With r²SCAN+rVV10, we obtain for a shorted capacitor of polar (Pca21) ZrO2 (001) between Ti-ended TiN(111) electrodes (8 cation planes thick, rock-salt TiN strained to fit the film, abrupt single-domain model, polarization counted from cubic fluorite, with 1/2 F added for each outermost cation at its top interface, polarized away from the top interface) (remark: not checked against measurements) a relative change in out-of-plane lattice spacing from bulk to film center at the same in-plane lattice of 0.1 % and an average out-of-plane polar cation–anion displacement in the bulk of 0.29 Å.

Calculations on a lone Br atom on free-standing monolayer h-BN with a hexagonal hole made by removing the six atoms of one ring with HSE06-D3(BJ) on r²SCAN+rVV10 geometries (remark: barely checked against measurements) yield an adsorption energy at the most favorable site (isolated-atom reference, positive if exothermic) of 3.37 eV, a deepest-site binding energy relative to ½ Br₂ (negative if favourable) of -2.22 eV and an energy of the deepest site relative to adsorption on the pristine sheet of -2.94 eV.

With r²SCAN ΔSCF, we obtain for the strontium-vacancy pair (Sr_Hf–v_O) in monoclinic hafnium(IV) oxide [P2₁/c, #14] (charge -2, on the O site with 3 Hf at 2.04 to 2.14 Å, atom: O with 2 Hf at 1.95 to 2.04 Å and 1 Sr at 2.28 Å, 2.3 Å from the defect) (remark: such values missed their lab check) an O 1s BE shift referenced to the same crystallographic site in the pristine host of -1.08 eV, an O 1s core-level binding energy shift relative to the average over O sites in the perfect crystal of -1.33 eV, an initial-state contribution to the O 1s core-level shift relative to the same site in the perfect crystal of -1.10 eV and a final-state term of the O 1s CLS (referenced to the equivalent site in the defect-free bulk) of 0.02 eV.

With PBEsol, we obtain for the band of the symmetric Zn-O stretch of O bonded to Al and three Zn (mixed with the motion of the slab's own bonds; one mode per cell) at the reacting site before the step AlMe2* → AlMe* + Me* (earlier: AlMe3 monomer dissociates at its bond to Me) on a-InGaZnO₄, bare surface (1.2 nm² cell) (remark: not checked against measurements; one small patch, and a learned potential made the glass; less sure, as it couples to atoms that were held; rough, from few k-points) a sum of the two in-plane components of the infrared intensity per cell of 100 km/mol.